{"formula": "reaction Ir(cyclo[C(CHCH3)CHCHCHCH])* → Ir* + cyclo[C(CHCH3)CHCHCHCH]* on Si-terminated IrSi(011) (axes b < a < c)", "xc": "optB88-vdW//rev-vdW-DF2", "remark": "the same calculation in rev-vdW-DF2 missed its lab check; the saddle is mainly another motion than the bond's breaking", "reaction barrier measured from the adsorbed reactant [eV]": 1.61}
{"formula": "Ti(NH₃)Cl₂* → TiCl₂* + NH₃* on N/Ti-terminated TiN(100)", "xc": "rev-vdW-DF2", "remark": "this method missed its lab check", "reaction barrier measured from the adsorbed reactant [eV]": 0.30}
{"formula": "RuCl(CO)* → RuCl* + CO* on Ru(0001)", "xc": "optB88-vdW//rev-vdW-DF2", "remark": "the same calculation in rev-vdW-DF2 missed its lab check", "reaction barrier measured from the adsorbed reactant [eV]": 0.51}
{"formula": "decomposition of surface-bound CH₃CH₂OH to surface-bound CH₃CH₂O and hydrogen adatom on Ir(111)", "xc": "RPBE//rev-vdW-DF2", "reaction barrier measured from the adsorbed reactant [eV]": 0.74, "apparent activation energy relative to the gas-phase reactant [eV]": 0.78}
{"formula": "decomposition of surface-bound SiH₂Cl₂ to surface-bound SiHCl₂ and hydrogen adatom on W(110)", "xc": "rev-vdW-DF2", "remark": "this method missed its lab check; it probably has a faster way to split", "reaction barrier measured from the adsorbed reactant [eV]": 0.04, "apparent activation energy relative to the gas-phase reactant [eV]": -2.70}
{"formula": "cyclo[CCCCHCHCH]* → CCHCHCHCC* on Rh(211)", "xc": "optB88-vdW//rev-vdW-DF2", "remark": "the same calculation in rev-vdW-DF2 missed its lab check; the barrier may be too low, as DFT didn't follow the whole path", "reaction barrier measured from the adsorbed reactant [eV]": 0.64}
{"formula": "decomposition of chemisorbed or physisorbed SiClI to surface-bound SiCl and I on Ni/Si-terminated NiSi(111)", "xc": "rev-vdW-DF2", "remark": "this method missed its lab check; the surface itself rearranges; a bond is so stretched that an adsorbate may be little more than its pieces; the saddle has no imaginary mode on a rigid slab; the barrier may be too low, as DFT didn't follow the whole path", "reaction barrier measured from the adsorbed reactant [eV]": 0.03}
{"formula": "reaction cyclo[CH2CH2CH2CHCHCH]* → chd* + H* on Si-terminated C54-TiSi2(111)", "case": "chd: 1,3-cyclohexadiene", "xc": "rev-vdW-DF2", "remark": "this method missed its lab check", "reaction barrier measured from the adsorbed reactant [eV]": 0.95}
{"formula": "surface decomposition of CH₂OH* to CHOH* + H* on the Si termination of tetragonal-phase WSi₂(112)", "xc": "r2SCAN+rVV10//rev-vdW-DF2", "remark": "the same calculation in rev-vdW-DF2 missed its lab check", "reaction barrier measured from the adsorbed reactant [eV]": 1.70}
{"formula": "the reaction Al(CH3)I2* → AlI2* + CH3* on Al-terminated γ-TiAl(110)", "xc": "r2SCAN+rVV10//rev-vdW-DF2", "remark": "the same calculation in rev-vdW-DF2 missed its lab check; the slab's lower magnetic state isn't used", "reaction barrier measured from the adsorbed reactant [eV]": 0.27, "apparent activation energy relative to the gas-phase reactant [eV]": -1.76}
{"formula": "splitting of chemisorbed AlHCl into adsorbed AlCl and a hydrogen adatom on Al-terminated θ-CuAl₂(001)", "xc": "RPBE//rev-vdW-DF2", "reaction barrier measured from the adsorbed reactant [eV]": 0.59}
{"formula": "CH₃NH* → CH₃N* + H* on the Si-terminated Mo₅Si₃(110) surface", "xc": "r2SCAN+rVV10//rev-vdW-DF2", "remark": "the same calculation in rev-vdW-DF2 missed its lab check", "reaction barrier measured from the adsorbed reactant [eV]": 1.28}
{"formula": "iodine abstraction by the Si-terminated NiSi₂(111) surface (SiI₃N(C(CH₃)(NCH(CH₃)₂))(CH(CH₃)₂)* → SiI₂N(C(CH₃)(NCH(CH₃)₂))(CH(CH₃)₂)* + I*)", "xc": "r2SCAN+rVV10//rev-vdW-DF2", "remark": "the same calculation in rev-vdW-DF2 missed its lab check; a lower, chelated state may have been missed; the barrier may be too low, as DFT didn't follow the whole path", "reaction barrier measured from the adsorbed reactant [eV]": 0.37}
{"formula": "the reaction SiBr2Cl2* → SiBrCl2* + Br* on Si-terminated TaSi2(10-12)", "xc": "r2SCAN+rVV10//rev-vdW-DF2", "remark": "the same calculation in rev-vdW-DF2 missed its lab check", "reaction barrier measured from the adsorbed reactant [eV]": 0.45, "apparent activation energy relative to the gas-phase reactant [eV]": -0.03}
{"formula": "reaction Si3H8* → SiH3SiH2* + SiH3* on Si-terminated tetragonal MoSi2(112) precovered with 16.9 Si per nm²", "case": "1.24 nm² surface supercell", "xc": "rev-vdW-DF2", "remark": "this method missed its lab check on clean surfaces' barriers; the surface itself rearranges; the layer rearranges into a lower form than its reference; the layer has a lower arrangement that the search missed; counts from the reactant's rearranged layer", "reaction barrier measured from the adsorbed reactant [eV]": 0.75, "Ea,rev (from separately adsorbed products) [eV]": 2.14}
{"formula": "reaction Al(Cp)* → Al* + (Cp)* on Al/Sc-terminated Al3Sc(111)", "xc": "r2SCAN+rVV10//rev-vdW-DF2", "remark": "the same calculation in rev-vdW-DF2 missed its lab check", "reaction barrier measured from the adsorbed reactant [eV]": 0.46, "apparent activation energy relative to the gas-phase reactant [eV]": -1.65}
{"formula": "reaction HMe-amd* → Me-amd* + H* on Al/Rh-terminated RhAl(110)", "case": "HMe-amd: N,N'-dimethylacetamidine, Me-amd: N,N'-dimethylacetamidinate", "xc": "RPBE//rev-vdW-DF2", "remark": "the reactant is unbound in this method, so this means little", "reaction barrier measured from the adsorbed reactant [eV]": 0.15}
{"formula": "decomposition of surface-bound SiH₃ to surface-bound SiH₂ and hydrogen adatom on Ni(111)", "xc": "RPBE//rev-vdW-DF2", "reaction barrier measured from the adsorbed reactant [eV]": 0.04}
{"formula": "decomposition of surface-bound CH₂CH to surface-bound C₂H₂ and hydrogen adatom on Pt(111)", "xc": "r2SCAN+rVV10//rev-vdW-DF2", "remark": "the same calculation in rev-vdW-DF2 missed its lab check", "reaction barrier measured from the adsorbed reactant [eV]": 0.69}
{"formula": "Hf(HBr)(NH)* → Hf(NH)* + HBr* on Hf/N-terminated HfN(100)", "xc": "rev-vdW-DF2", "remark": "this method missed its lab check; the program warned about an electronic state; a pose with a barely broken bond is lower; a lower path, on which other bonds change too, may exist; a reactant or product has no intact minimum", "reaction barrier measured from the adsorbed reactant [eV]": 0.57}
{"formula": "CH₃ ligand loss (Al(Me-amd)(CH₃)* → Al(Me-amd)* + CH₃*) on CoAl(110) with mixed Al/Co termination", "case": "Me-amd: N,N'-dimethylacetamidinate", "xc": "r2SCAN+rVV10//rev-vdW-DF2", "remark": "the same calculation in rev-vdW-DF2 missed its lab check; the slab's lower magnetic state isn't used", "reaction barrier measured from the adsorbed reactant [eV]": 0.14}
{"formula": "the reaction Pt(MeCp)(CH3)2* → Pt(CH3)2* + (MeCp)* on Si-terminated PtSi(011) (axes b < a < c)", "xc": "rev-vdW-DF2", "remark": "this method missed its lab check; the barrier may be far too high, as the path may not begin at the reactant's lowest pose", "reaction barrier measured from the adsorbed reactant [eV]": 0.65}
{"formula": "the reaction AlH3I* → AlH2I* + H* on Cu(111)", "xc": "optB88-vdW//rev-vdW-DF2", "remark": "the same calculation in rev-vdW-DF2 missed its lab check; a bond is so stretched that an adsorbate may be little more than its pieces; the path may not begin at the reactant's pose; the saddle is mainly another motion than the bond's breaking", "reaction barrier measured from the adsorbed reactant [eV]": 0.02}
{"formula": "reaction Al(CH3)3* → Al(CH3)2* + CH3* on Al/Ni-terminated NiAl(110) precovered with 3.7 (Cp) per nm²", "case": "1.64 nm² surface supercell", "xc": "rev-vdW-DF2", "remark": "this method missed its lab check on clean surfaces' barriers; it may split as it lands; the barrier may be too high, as the path starts above the reactants' lowest state; the saddle has no imaginary mode on a rigid slab; the saddle is mainly another motion than the bond's breaking", "reaction barrier measured from the adsorbed reactant [eV]": 1.25}
{"formula": "the reaction RuH2(PF3)4* → RuH2(PF3)3* + PF3* on Al-terminated RuAl(100)", "xc": "r2SCAN+rVV10//rev-vdW-DF2", "remark": "the same calculation in rev-vdW-DF2 missed its lab check; only an estimate, as no saddle converged", "reaction barrier measured from the adsorbed reactant [eV]": 0.40, "apparent activation energy relative to the gas-phase reactant [eV]": -0.30}
{"formula": "reaction Ni(Cp)* → Ni(cyclo[CCHCHCHCH])* + H* on Ni-terminated δ-Ni2Si(100) (axes b < a < c)", "xc": "r2SCAN+rVV10//rev-vdW-DF2", "remark": "the same calculation in rev-vdW-DF2 missed its lab check", "reaction barrier measured from the adsorbed reactant [eV]": 0.74}
{"formula": "decomposition of surface-bound CH₂N to surface-bound CH₂ and nitrogen adatom on Mo(321)", "xc": "RPBE//rev-vdW-DF2", "reaction barrier measured from the adsorbed reactant [eV]": 0.68}
{"formula": "reaction ScCl* → Sc* + Cl* on Sc/Si-terminated ScSi(010) (axes c < a < b)", "xc": "RPBE//rev-vdW-DF2", "remark": "the program warned about an electronic state", "reaction barrier measured from the adsorbed reactant [eV]": 0.75}
{"formula": "H₂* cracking to 2 atomic H* on a CoSi₂(110) slab with an Co/Si mixed termination", "xc": "optB88-vdW//rev-vdW-DF2", "remark": "the same calculation in rev-vdW-DF2 missed its lab check", "reaction barrier measured from the adsorbed reactant [eV]": 0.25, "apparent activation energy relative to the gas-phase reactant [eV]": -0.12}
{"formula": "decomposition of surface-bound SiCl₃ to surface-bound SiCl₂ and chlorine adatom on Co(0001)", "xc": "optB88-vdW//rev-vdW-DF2", "remark": "the same calculation in rev-vdW-DF2 missed its lab check", "reaction barrier measured from the adsorbed reactant [eV]": 0.09}
{"formula": "the reaction CH3N(CH)CH* → CH3NCH* + CH* on Al/Ir-terminated IrAl(110)", "xc": "r2SCAN+rVV10//rev-vdW-DF2", "remark": "the same calculation in rev-vdW-DF2 missed its lab check", "reaction barrier measured from the adsorbed reactant [eV]": 1.55}
{"formula": "cyclo[CH(SiH)CHCHCHCH](ads) → C5H5(ads) + SiH(ads) over Si-terminated NbSi₂ (101̄2)", "xc": "rev-vdW-DF2", "remark": "this method missed its lab check", "reaction barrier measured from the adsorbed reactant [eV]": 0.50}